Computed values

| Crystal | Case | Functional | Remark | Result |
|---|---|---|---|---|
| SiHCl2 adsorbed on a silicon-terminated Mo3Si(110) slab precovered with 14.8 fluorine atoms per nm² | in-plane cell area 1.35 nm² | rev-vdW-DF2 | the surface itself rearranges; the layer rearranges into a higher form than its reference, and a lower one may exist; the layer has a lower arrangement that the search missed; may include a further rebuilding of the surface | Bader charge on the adsorbate (net) 0.00 e; change in work function due to adsorption -0.43 eV; largest harmonic frequency of the adsorbed species 2208 cm-1 |
| CH3 on F-precovered (12.3 F/nm²) Ru/Si-terminated CsCl-type RuSi(110) | in-plane cell area 0.97 nm² | rev-vdW-DF2 | the surface itself rearranges; the layer rearranges into a lower form than its reference; an adsorbed state may be short-lived; the layer has a lower arrangement that the search missed; may include a further rebuilding of the surface | Bader charge on the adsorbate (net) -0.04 e; change in work function due to adsorption -0.27 eV; largest harmonic frequency of the adsorbed species 3115 cm-1 |
| SiFN(CH3)2 adsorbed on Co/Si-terminated CoSi2(110) | - | rev-vdW-DF2 | the surface itself rearranges | Bader charge on the adsorbate (net) -0.08 e; adsorption-induced work function change at a coverage of one adsorbate per 1.21 nm² -0.59 eV; largest harmonic frequency of the adsorbed species 3027 cm-1 |
| RhCl3(ads) on (Al,Rh)-terminated RhAl(110) with CH3(ads) already present at 7.9 nm⁻² | in-plane cell area 1.01 nm² | rev-vdW-DF2 | an adsorbed state may be short-lived | Bader charge on the adsorbate (net) -1.70 e; change in work function due to adsorption 0.67 eV; largest harmonic frequency of the adsorbed species 343 cm-1 |
| SiHMe3 adsorbed on Si(111), with one Cl on each top Si atom | coverage 0.87 × 10¹⁴ cm⁻², molecular state | r2SCAN+rVV10 | - | Bader charge on the adsorbate (net, positive for electron loss) 0.00 e; VL shift upon adsorption 0.20 eV |
| CH adsorbed on Al-terminated D023-ZrAl3(110) | - | rev-vdW-DF2 | - | Bader charge on the adsorbate (net) -1.95 e; adsorption-induced work function change at a coverage of one adsorbate per 1.47 nm² 0.00 eV; largest harmonic frequency of the adsorbed species 2910 cm-1 |
| AlH(CH3) adsorbed on an aluminum-terminated Al3Ta(110) slab precovered with 8.6 chlorine atoms per nm² | in-plane cell area 1.4 nm² | rev-vdW-DF2 | the surface itself rearranges; the layer rearranges into a lower form than its reference; an adsorbed state may be short-lived; the layer has a lower arrangement that the search missed; may include a further rebuilding of the surface | Bader charge on the adsorbate (net) 0.09 e; change in work function due to adsorption 0.18 eV; largest harmonic frequency of the adsorbed species 3059 cm-1 |
| HI adsorbed on the Mo(110) surface precovered with 2.7 × 10^14 CH2CHCH2/cm² | in-plane cell area 1.12 nm² | rev-vdW-DF2 | - | Bader charge on the adsorbate (net) -0.27 e; change in work function due to adsorption 0.03 eV; largest harmonic frequency of the adsorbed species 1176 cm-1 |
| NbBr5 adsorbed on a silicon-terminated NbSi2(10-12) slab precovered with 6.5 bromine atoms per nm² | in-plane cell area 1.53 nm² | rev-vdW-DF2 | the surface itself rearranges | Bader charge on the adsorbate (net) -0.12 e; change in work function due to adsorption 0.06 eV; largest harmonic frequency of the adsorbed species 311 cm-1 |
| CH2/Rh(111) precovered with hfac at a density of 1.3 nm⁻² | 1.57 nm² cell, hfac: hexafluoroacetylacetonate | rev-vdW-DF2 | - | Bader charge on the adsorbate (net) -0.22 e; change in work function due to adsorption -0.12 eV; largest harmonic frequency of the adsorbed species 2956 cm-1 |
| chd adsorbed on Ru(0001) precovered with 1.3 hfac per nm² | 1.59 nm² cell, chd: 1,3-cyclohexadiene, hfac: hexafluoroacetylacetonate | rev-vdW-DF2 | - | Bader charge on the adsorbate (net) -0.14 e; change in work function due to adsorption -0.48 eV; largest harmonic frequency of the adsorbed species 3097 cm-1 |
| TiCpCl3 adsorbed on Si-terminated C54-TiSi2(111) precovered with 3.7 N(CH3)2 per nm² | in-plane cell area 1.36 nm² | rev-vdW-DF2 | - | Bader charge on the adsorbate (net) -0.32 e; change in work function due to adsorption 0.29 eV; largest harmonic frequency of the adsorbed species 3165 cm-1 |
| Cl* on Ni-terminated delta-Ni2Si(100), axes b < a < c, pre-covered by 9.6 O*/nm² | in-plane cell area 1.05 nm² | rev-vdW-DF2 | the surface itself rearranges; the layer rearranges into a lower form than its reference; may include a further rebuilding of the surface | Bader charge on the adsorbate (net) -0.44 e; change in work function due to adsorption -0.07 eV; largest harmonic frequency of the adsorbed species 297 cm-1 |
| Al(N(CH3)2)3Cl adsorbed on Al/Cu-terminated θ-CuAl2(101) | - | rev-vdW-DF2 | the surface itself rearranges | Bader charge on the adsorbate (net) -1.11 e; adsorption-induced work function change at a coverage of one adsorbate per 1.88 nm² -0.36 eV; largest harmonic frequency of the adsorbed species 3025 cm-1 |
| clean MgO(100) with adsorbed NF3 | coverage 0.71 × 10¹⁴ cm⁻², molecular state | r2SCAN+rVV10 | at best metastable, as a reacted form is lower in r2SCAN+rVV10 | Bader charge on the adsorbate (net, positive for electron loss) -0.05 e; VL shift upon adsorption -0.03 eV |
| Al(CH3)3 adsorbed on Al-terminated Al3Ti(110) precovered with 15.0 F per nm² | 1.4 nm² cell | rev-vdW-DF2 | the surface itself rearranges; the layer has a lower arrangement that the search missed; may include a further rebuilding of the surface | Bader charge on the adsorbate (net) 0.07 e; change in work function due to adsorption 0.89 eV; largest harmonic frequency of the adsorbed species 2992 cm-1 |